CdGaSbTe [R3m]
functional: derived from AMSET without the carriers' screening of phonons (r²SCAN's bands fitted to HSE06's, with spin-orbit coupling), and from the phonons' Boltzmann equation (r²SCAN+rVV10)
peak n-type ZT at 300 K with the calculated lattice thermal conductivity: 0.0313

CsLaTe3Zn [Cmcm, orthorhombic]
functional: derived from AMSET without the carriers' screening of phonons (r²SCAN's bands fitted to HSE06's, with spin-orbit coupling), and from the phonons' Boltzmann equation (r²SCAN+rVV10)
peak n-type ZT at 300 K with the calculated lattice thermal conductivity: 0.109

ordered MgTe0.75Se0.25 [P-4m2, tetragonal]
functional: derived from AMSET without the carriers' screening of phonons (r²SCAN's bands fitted to HSE06's, with spin-orbit coupling), and from the phonons' Boltzmann equation (r²SCAN+rVV10)
peak n-type ZT at 300 K with the calculated lattice thermal conductivity: 0.006

kesterite Ag2GeS4Zn [I-4, tetragonal]
functional: derived from AMSET without the carriers' screening of phonons (r²SCAN's bands fitted to HSE06's, with spin-orbit coupling), and from the phonons' Boltzmann equation (r²SCAN+rVV10)
peak n-type ZT at 300 K with the calculated lattice thermal conductivity: 0.121

Bi3InSe6 [R3m, rhombohedral]
functional: derived from AMSET without the carriers' screening of phonons (r²SCAN's bands fitted to HSE06's, with spin-orbit coupling), and from the phonons' Boltzmann equation (r²SCAN+rVV10)
peak n-type ZT at 300 K with the calculated lattice thermal conductivity: 0.079

BiInTe [Pnma]
functional: derived from AMSET without the carriers' screening of phonons (r²SCAN's bands fitted to HSE06's, with spin-orbit coupling), and from the phonons' Boltzmann equation (r²SCAN+rVV10)
peak n-type ZT at 300 K with the calculated lattice thermal conductivity: 0.163

Zn2GeS4 [I-4], temperature: 300
functional: derived from AMSET without the carriers' screening of phonons (r²SCAN's bands fitted to HSE06's, with spin-orbit coupling), and from the phonons' Boltzmann equation (r²SCAN)
peak n-type ZT at 300 K with the calculated lattice thermal conductivity: 0.0068

chalcopyrite zinc germanium phosphide
functional: derived from AMSET without the carriers' screening of phonons (r²SCAN's bands fitted to HSE06's, with spin-orbit coupling), and from the phonons' Boltzmann equation (r²SCAN)
peak n-type ZT at 300 K with the calculated lattice thermal conductivity: 0.0229

K2BeSnTe4 [I-42m]
functional: derived from AMSET without the carriers' screening of phonons (r²SCAN's bands fitted to HSE06's, with spin-orbit coupling), and from the phonons' Boltzmann equation (r²SCAN)
peak n-type ZT at 300 K with the calculated lattice thermal conductivity: 0.0543

germanium diselenide (GeSe2) [Fdd2, orthorhombic]
functional: derived from AMSET without the carriers' screening of phonons (r²SCAN's bands fitted to HSE06's, with spin-orbit coupling), and from the phonons' Boltzmann equation (r²SCAN)
peak n-type ZT at 300 K with the calculated lattice thermal conductivity: 0.3923

Bi2In4S9 [P-3c1, trigonal]
functional: derived from AMSET without the carriers' screening of phonons (r²SCAN's bands fitted to HSE06's, with spin-orbit coupling), and from the phonons' Boltzmann equation (r²SCAN)
peak n-type ZT at 300 K with the calculated lattice thermal conductivity: 0.0453

GaLaSe2 [Pm, monoclinic]
functional: derived from AMSET without the carriers' screening of phonons (r²SCAN's bands fitted to HSE06's, with spin-orbit coupling), and from the phonons' Boltzmann equation (r²SCAN)
peak n-type ZT at 300 K with the calculated lattice thermal conductivity: 0.065

ordered ZnSe0.75S0.25 [R3m, rhombohedral]
functional: derived from AMSET without the carriers' screening of phonons (r²SCAN's bands fitted to HSE06's, with spin-orbit coupling), and from the phonons' Boltzmann equation (r²SCAN+rVV10)
peak n-type ZT at 300 K with the calculated lattice thermal conductivity: 0.005

Mg2Te3Zn [Cc, monoclinic]
functional: derived from AMSET without the carriers' screening of phonons (r²SCAN's bands fitted to HSE06's, with spin-orbit coupling), and from the phonons' Boltzmann equation (r²SCAN+rVV10)
peak n-type ZT at 300 K with the calculated lattice thermal conductivity: 0.0084

ordered GaTe0.25Se0.75 [P6_3mc, hexagonal]
functional: derived from AMSET without the carriers' screening of phonons (r²SCAN's bands fitted to HSE06's, with spin-orbit coupling), and from the phonons' Boltzmann equation (r²SCAN+rVV10)
peak n-type ZT at 300 K with the calculated lattice thermal conductivity: 0.015

B2BiO6Sc [R-3, rhombohedral]
functional: derived from AMSET without the carriers' screening of phonons (r²SCAN's bands fitted to HSE06's, with spin-orbit coupling), and from the phonons' Boltzmann equation (r²SCAN+rVV10)
peak n-type ZT at 300 K with the calculated lattice thermal conductivity: 0.0181

ordered GeSe0.75S0.25 [P-1, triclinic]
functional: derived from AMSET without the carriers' screening of phonons (r²SCAN's bands fitted to HSE06's, with spin-orbit coupling), and from the phonons' Boltzmann equation (r²SCAN+rVV10)
peak n-type ZT at 300 K with the calculated lattice thermal conductivity: 0.244

chalcopyrite silver gallium sulfide
functional: derived from AMSET without the carriers' screening of phonons (r²SCAN's bands fitted to HSE06's, with spin-orbit coupling), and from the phonons' Boltzmann equation (r²SCAN+rVV10)
peak n-type ZT at 300 K with the calculated lattice thermal conductivity: 0.0903